Calculated properties

When La3Cu2Sb4 in I-42d is calculated with r2SCAN meta-GGA, the theoretical energy band gap is 0.00 eV.
When Fe8TiO14 in R3 is calculated with r2SCAN+U, the theoretical energy band gap is 2.17 eV.
When GeSi2O6 in C2 is calculated with DD-r2SCANH with spin-orbit coupling, the theoretical energy band gap is 9.01 eV.
We ran r2SCAN meta-GGA on Li₂Cu₂SiTe₃Se in Pnma and found that its theoretical energy band gap is 0.99 eV.